According to LC-ωPBE-D3(BJ)/SMD//B3LYP-D4 with no outer waters, the aqueous half-reaction [SnCl(OH)3(H2O)2] + 2 H⁺ + 2 e⁻ ⇌ [SnCl(OH)(H2O)2] + 2 H2O (remark: the same calculation in ωB97M-V/SMD missed its lab check; the method's mean absolute error on like measurements is 0.44 V) has an E° vs SHE of 0.23 V.
At the LC-ωPBE-D3(BJ)/SMD//B3LYP-D4 with no outer waters level, the aqueous half-reaction [MoOF4(H2O)] + H⁺ + e⁻ ⇌ [MoOF3(HF)(H2O)] (remark: the same calculation in ωB97M-V/SMD missed its lab check; the method's mean absolute error on like measurements is 0.44 V) shows an E° vs SHE of 0.49 V.